{"compound": "MgAg2MoSe4", "space_group": "I-4", "method": "PBEsol", "remark": "not the ground state", "E_form [eV atom⁻¹]": -0.26}
{"compound": "TaCl3Br", "space_group": "C2/m", "method": "SevenNet-0+D3(BJ) (machine-learned potential)", "bulk modulus [GPa]": 16}
{"compound": "Y4GeBiSe2", "space_group": "Cmmm", "method": "PBEsol", "near-Fermi-level density of states (DOS, window half-width ≈ 0.4 eV) [states/eV per atom]": 0.306, "energy relative to the P2/m ordering [meV per atom]": -30.24}
{"compound": "PbSnMgTe3", "space_group": "Imm2", "system": "+3% biaxial strain in the (100) plane", "method": "MACE-MPA-0 (machine-learned potential)", "volume per atom [Å³ per atom]": 33.0}
{"compound": "TaReTe4", "space_group": "Pmmn", "method": "r2SCAN+rVV10", "calculated band-gap energy [eV]": 0.61}
{"compound": "Hf6CN2", "space_group": "P-31m", "system": "-1% biaxial strain in the (10-10) plane", "method": "HSE06", "calculated band-gap energy [eV]": 0.00}
{"compound": "Ti2Se3", "space_group": "R-3m", "system": "-1% uniaxial strain along [11-20]", "method": "r2SCAN+rVV10", "near-Fermi-level density of states (DOS, window half-width ≈ 0.2 eV) [states/eV per atom]": 0.857, "strain energy per atom [meV per atom]": 0.827, "tension-positive uniaxial stress [GPa]": -1.049}
{"compound": "Nb2CuCS2", "space_group": "P3m1", "method": "PBEsol", "near-Fermi-level density of states (DOS, window half-width ≈ 0.2 eV) [states/eV per atom]": 0.292, "GH [GPa]": 79.85, "modulus of elasticity (Hill average) [GPa]": 207.8, "c11 [GPa]": 274.9, "c12 [GPa]": 92.91, "c13 [GPa]": 132.9}
{"compound": "CdI3", "space_group": "C2", "system": "+2.4% biaxial strain in the (100) plane, other dimensions held", "method": "PBEsol", "optical absorption threshold at 10 per micron [eV]": 2.193, "spectral reflectance at 589 nm [%]": 28.95, "refractive index at 589 nm": 3.313, "k at 589 nm": 0.224, "refractive index at 193 nm": 2.151, "k at 193 nm": 1.174}
{"compound": "CsYS2", "space_group": "P63/mmc", "method": "r²SCAN", "calculated minimum vertical band gap [eV]": 3.216}
{"compound": "CaIn2Sb", "space_group": "P4/mmm", "method": "AM05", "remark": "doubtful", "mean magnitude of the group velocity on the Fermi surface [10⁵ m/s]": 7.521}
{"compound": "TiCo5", "space_group": "F-43m", "system": "+2.25% biaxial strain in the (001) plane", "method": "LDA", "volume per atom [Å³ per atom]": 11.2}
{"compound": "Hf3PbO", "space_group": "Cmcm", "method": "AM05", "near-Fermi-level density of states (DOS, window half-width ≈ 0.2 eV) [states/eV per atom]": 0.558}
{"compound": "LaMn2SiN", "space_group": "Cmcm", "system": "+1.5% uniaxial strain along [100]", "method": "HSE06", "maximum local spin moment [μB]": 3.920}
{"compound": "Al7P4Sb3", "space_group": "R3m", "system": "on the lattice of Ga7P4Sb3", "method": "r²SCAN", "calculated band-gap energy [eV]": 0.43}
{"compound": "Ru2As2TeSe", "space_group": "P-1", "method": "HSE06", "calculated minimum vertical band gap [eV]": 1.622}
{"compound": "Nb3W6Ta2Mo", "space_group": "Immm", "method": "PBEsol", "near-Fermi-level density of states (DOS, window half-width ≈ 0.4 eV) [states/eV per atom]": 0.568}
{"compound": "B4P3As", "space_group": "P3m1", "method": "PBEsol", "lowest ω_opt(Γ) (< 0 if imaginary) [cm^-1]": 131.1, "direction-averaged optical dielectric constant": 9.399, "zero-frequency electronic refractive index (directional average)": 3.066, "refractive index difference ne − no": 0.101}
{"compound": "CuAu-ordered CuInS2", "space_group": "P-4m2", "method": "rMS-RPBEl", "optical absorption threshold at 10 per micron [eV]": 1.700, "spectral reflectance at 589 nm [%]": 24.93, "refractive index at 589 nm": 2.750, "k at 589 nm": 0.768, "refractive index at 193 nm": 1.891, "k at 193 nm": 1.674, "measured": "CuInS2 (chalcopyrite, I-42d): refractive index = 2.6"}
{"compound": "PtSi2O4", "space_group": "P21/c", "method": "HSE06", "optical absorption threshold at 10 per micron [eV]": 3.718, "spectral reflectance at 589 nm [%]": 16.90, "refractive index at 589 nm": 2.396, "k at 589 nm": 0.005, "refractive index at 193 nm": 2.747, "k at 193 nm": 0.776}
{"compound": "C10H4Cl2N4Se4", "space_group": "P21/c", "method": "rVV10", "bulk modulus [GPa]": 16}
{"compound": "Sr3Ag4Si2", "space_group": "C2/m", "method": "PET-MAD-S 1.6 (machine-learned potential)", "E_form [eV atom⁻¹]": -0.35}
{"compound": "MgCdSe2", "space_group": "Amm2", "method": "PBEsol", "optical absorption threshold at 10 per micron [eV]": 2.797, "spectral reflectance at 589 nm [%]": 21.78, "refractive index at 589 nm": 2.732, "k at 589 nm": 0.209, "refractive index at 193 nm": 2.353, "k at 193 nm": 1.978}
{"compound": "Hf5AlRh4", "space_group": "P4/mmm", "system": "at 1.5 GPa", "method": "r²SCAN", "a-axis length [angstrom]": 3.340, "lattice parameter c [angstrom]": 15.44, "density [g/cm^3]": 12.84, "avg. NN distance rNN [angstrom]": 2.806, "shortest Al–X distance (X in the first shell) [angstrom]": 2.867, "longest Al–neighbour distance in the first coordination sphere [angstrom]": 3.340}